Compound & Space group & Case & Method & Ionisation energy [eV] \\
\hline
AgCl (silver chloride) & - & (001)-oriented film, ca. 8 Å thick, outermost silver exchanged for sodium & r²SCAN & 5.07 \\
HgZn$_{4}$S$_{4}$Se & Imm2 & (100) face, 3.9 Å thin film & r²SCAN & 5.88 \\
Cs2RbAsF6 & Fm-3m & (110) surface, 6.6 Å film & r²SCAN & 5.29 \\
melilite-type Ba$_{2}$CuGe$_{2}$O$_{7}$ & - & (100) face, 8.5 Å thin film & HSE06 & 5.01 \\